chalcopyrite ZnSnP2 (space group I-42d) by r2SCAN, quasi-harmonic to first order → axial thermal expansivity (1/c)(dc/dT) at 300 K from the r2SCAN meta-GGA 6.4 ×10⁻⁶ K⁻¹
β-Zn2BaAs2 (space group I4/mmm, tetragonal), (103) surface by r2SCAN+rVV10 → valence band maximum below the vacuum level 3.87 eV
PaDyO4 (space group I4_1/amd, tetragonal) by DFT (r2SCAN) (remark: 4f moments left out) → magnetic moment per atom 0.00 μ_B/atom
CeBa3S7 (space group Imm2, orthorhombic) by r2SCAN's bands fitted to HSE06's (with spin-orbit coupling) → energy gap E_g of the band structure used, at the HSE06+SOC level 1.91 eV
Ni2Sc3Si3 (space group Cmcm, orthorhombic) by phonons alone in r2SCAN, at 300 K → mean free path of conduction electrons at 300 K with the r2SCAN meta-GGA 7.2 nm
SnIn2MgAs4 (space group I-42m, tetragonal) by r2SCAN+rVV10 → mass density 5.03 g/cm3, formation energy ΔE_cp relative to the most competing phases 0 meV atom⁻¹, energy of cohesion 3.23 eV/atom
La2PbO (space group P4/nmm) by hybrid DFT (HSE06) → magnetic moment per atom 0.00 μ_B/atom
defect zinc-blende Si3P4 by DFT (r2SCAN) → optical dielectric constant calculated with r2SCAN 11.55
Mg3SeS2 (space group P-3m1) by hybrid DFT (HSE06) → E_f -1.52 eV/atom
NbLaSi (space group P4/nmm, tetragonal) by rev-vdW-DF2 → magnetic moment per atom 0.00 μ_B/atom
PtLaGe (space group I4_1md, tetragonal) by DFT (r2SCAN) → shear modulus 33 GPa, E-modulus 90 GPa
La3BiO6 (space group C2/m) by DFT (r2SCAN) → magnetic moment per atom 0.00 μ_B/atom
Ag2GeTe2Se (space group Cmc2_1, orthorhombic) by DFT (r2SCAN) → mean atomic volume 29.4 Å^3/atom
BaIBr (space group Pnma, orthorhombic) by PBEsol, with HSE06's band energies → momentum relaxation time τ_m for holes 5 fs, hole mobility along the highest-mobility axis (full matrix elements) 11 cm2/V·s, absolute value of the Seebeck coefficient S at p = 10¹⁸ cm⁻³ (p-type, same model) 490 μV K⁻¹, hole density-of-states effective mass (HSE06 bands) 1.04 m0, electron weighted mobility μ_w (mobility × DOS mass^(3/2)) 9 cm2/V·s, hole weighted mobility μ_w (mobility × DOS mass^(3/2)) 8 cm2/V·s
NiRh2Ga3 (space group P4/mmm) by DFT (r2SCAN) → magnetic moment per atom 0.00 μ_B/atom
ScTb6S8 (space group Fm-3m, cubic) by DFT (r2SCAN) → shear modulus 55 GPa, E-modulus 136 GPa